wurtzite Al0.67Sc0.33N doped with 8.33% Ga on the cation sites, stress-free, one quasi-random Al28Sc16Ga4N48 cell by r2SCAN meta-GGA → stiffened longitudinal acoustic velocity along c 8.54 km s⁻¹
wurtzite-structure Zn0.67Mg0.33O with 4.17% cation-site occupancy by zirconium and 4.17% charge-compensating metal-site vacancies, stress-free, one quasi-random Zn28Mg16Zr2O48 cell by DFT (PBEsol) (remark: not checked against measurements) → stiffened longitudinal acoustic velocity along c 5.66 km s⁻¹
wz-GaN with Sc on 16.7% of all cation sites, ordered into alternate cation layers along c, stress-free, Ga40Sc8N48 cell by r2SCAN meta-GGA (remark: not checked against measurements) → stiffened longitudinal acoustic velocity along c 7.69 km s⁻¹
wurtzite ZnO doped with 50% Mg on the cation sites, stress-free, one quasi-random Zn24Mg24O48 cell by HSE06 hybrid DFT (remark: not checked against measurements) → stiffened longitudinal acoustic velocity along c 7.10 km s⁻¹
wurtzite GaN doped with 33.3% Gd on the cation sites, stress-free, one quasi-random Ga32Gd16N48 cell by DFT-LDA (remark: not checked against measurements) → stiffened longitudinal acoustic velocity along c 5.84 km s⁻¹
wurtzite Al0.67Sc0.33N doped with 16.7% Gd on the cation sites, stress-free, one quasi-random Al24Sc16Gd8N48 cell by HSE06 hybrid DFT → stiffened longitudinal acoustic velocity along c 7.17 km s⁻¹
(Ca, Zr)-codoped w-GaN with Ca on 25% and Zr on 25% of cation sites, stress-free, one quasi-random Ga24Ca12Zr12N48 cell by DFT (PBEsol) (remark: not checked against measurements) → stiffened longitudinal acoustic velocity along c 5.89 km s⁻¹
wurtzite Al0.75Sc0.25N with O on 6.25% of the anion sites and compensating vacancies on 2.08% of the cation sites, (0001) film at +1% biaxial strain, one quasi-random Al35Sc12N45O3 cell by DFT-LDA (remark: not checked against measurements) → stiffened longitudinal acoustic velocity along c 8.88 km s⁻¹
wurtzite AlN doped with 41.7% Sc on the cation sites, stress-free, one quasi-random Al28Sc20N48 cell by r²SCAN+rVV10 → stiffened longitudinal acoustic velocity along c 8.29 km s⁻¹
(Mg, Si)-codoped w-GaN with Mg on 4.17% and Si on 4.17% of cation sites, stress-free, one quasi-random Ga44Mg2Si2N48 cell by HSE06 hybrid DFT (remark: not checked against measurements) → stiffened longitudinal acoustic velocity along c 8.26 km s⁻¹
hexagonal wurtzite Al0.67Sc0.33N with 2.08% anion-site P doping, stress-free, one quasi-random Al32Sc16PN47 cell by r²SCAN+rVV10 → stiffened longitudinal acoustic velocity along c 8.85 km s⁻¹
wurtzite Al0.83Sc0.17N with Gd on 12.5% of the cation sites, stress-free, one quasi-random Al34Sc8Gd6N48 cell by HSE06 hybrid DFT → stiffened longitudinal acoustic velocity along c 8.07 km s⁻¹
(Ca, Sn)-codoped w-AlN with Ca on 8.33% and Sn on 8.33% of cation sites, stress-free, one quasi-random Al40Ca4Sn4N48 cell by r2SCAN meta-GGA → stiffened longitudinal acoustic velocity along c 9.61 km s⁻¹
(Mg, V)-codoped w-AlN with Mg on 33.3% and V on 16.7% of cation sites, stress-free, one quasi-random Al24Mg16V8N48 cell by DFT (PBEsol) (remark: the gap is narrow, which makes responses unsure) → stiffened longitudinal acoustic velocity along c 8.02 km s⁻¹
oxygen-deficient wurtzite Zn0.67Mg0.33O (6.25% of O sites vacant, no charge compensation), stress-free, one quasi-random Zn32Mg16O45 cell by r2SCAN meta-GGA (remark: not checked against measurements) → stiffened longitudinal acoustic velocity along c 6.39 km s⁻¹
wurtzite AlN alloyed with Ti at 8.33% of the metal sites and C at 8.33% of the non-metal sites, stress-free, one quasi-random Al44Ti4C4N44 cell by r2SCAN meta-GGA → stiffened longitudinal acoustic velocity along c 10.44 km s⁻¹